1. conversion of the ring species cyclo[CH(O)CHCHCHCHCH]* to cyclo[CCHCHCH(O)CHCH]* with release of H* onto Ir(100): harmonic transition-state theory on optB88-vdW//rev-vdW-DF2 (remark: the same calculation in rev-vdW-DF2 missed its lab check on barriers) log10 of the forward rate constant in s⁻¹ (200 °C) 6.1, log10 of the forward rate constant in s⁻¹ (300 °C) 7.2, log10 of the forward rate constant in s⁻¹ (400 °C) 8.0, log10 of the backward rate constant in s⁻¹ (300 °C, per site at unit coverages) 7.2
2. the reaction Ru(Me-amd)2(CO)2* + O* → Ru(Me-amd)(CO)2* + CH3NC(CH3)(O)NCH3* on Ru(0001), Me-amd: N,N'-dimethylacetamidinate: harmonic transition-state theory on RPBE//rev-vdW-DF2 (remark: the saddle is only one stage's, and another may be higher; the barrier may be far too high, as the path may not begin at the reactant's lowest pose; DFT didn't follow the whole path) log10 of the forward rate constant in s⁻¹ (200 °C, per site at unit coverages) -9.7, log10 of the forward rate constant in s⁻¹ (300 °C, per site at unit coverages) -5.8, log10 of the forward rate constant in s⁻¹ (400 °C, per site at unit coverages) -3.0
3. elementary step CH3OH* → CH3* + OH* over Mo(110) in the presence of 2.9 preadsorbed (CH3)3CN species per nm², simulation cell of 1.75 nm² in the surface plane: harmonic transition-state theory on optB88-vdW//rev-vdW-DF2 (remark: the same calculation in rev-vdW-DF2 missed its lab check on clean surfaces' barriers; a structure isn't fully relaxed; a lower path, on which other bonds change too, may exist) log10 of the forward rate constant in s⁻¹ (200 °C) 2.9, log10 of the forward rate constant in s⁻¹ (300 °C) 4.8, log10 of the forward rate constant in s⁻¹ (400 °C) 6.2, log10 of the backward rate constant in s⁻¹ (300 °C, per site at unit coverages) -13.6, log10 of the reaction probability per collision from the gas (300 °C, if the layer doesn't block it) -7.3
4. the reaction SiHC(CH3)(NCH3)2* → SiC(CH3)(NCH3)2* + H* on Ni/Si-terminated NiSi(010) (axes b < a < c): harmonic transition-state theory on optB88-vdW//rev-vdW-DF2 (remark: the same calculation in rev-vdW-DF2 missed its lab check on barriers; the surface itself rearranges) log10 of the forward rate constant in s⁻¹ (200 °C) 7.3, log10 of the forward rate constant in s⁻¹ (300 °C) 8.3, log10 of the forward rate constant in s⁻¹ (400 °C) 9.1